DFT results

| crystal | symmetry | system | theory | energy of substitution [eV] |
|---|---|---|---|---|
| In₄AlP₄Sb | I4̄m2 | substitutional selenium on the phosphorus site (next to 4 In), 1/12 substitution | PBEsol | 0.21 |